First-principles data

Formula & Functional & Remark & Result \\
\hline
zirconium nitride/gallium arsenide (110) stack & r²SCAN & - & areal energy density of the interface 1.46 J/m^2 \\
amorphous SiO₂/HfO₂ with a dipole layer of Yb oxide & r²SCAN & a learned potential made the glass & threshold voltage shift ΔVth -0.272 V; thickness increase 2.48 Å; energy per cation with respect to the bulk crystalline oxide 0.145 eV \\
fcc copper(111) covered by face-centered cubic aluminum(111), coincidence cell 2 & r²SCAN+rVV10 & - & interfacial work of separation 3.01 J/m^2; shortest interatomic distance across the interface 2.36 Å; contact potential difference Φ(Al) − Φ(Cu) -0.717 eV \\
P4/mbm Ta3B2(100) on R-3m Ti5Al2C3(0001) & r²SCAN+rVV10 & - & interfacial work of separation 4.32 J/m^2; shortest interatomic distance across the interface 2.18 Å; contact potential difference Φ(Ta₃B₂) − Φ(Ti₅Al₂C₃) -0.190 eV \\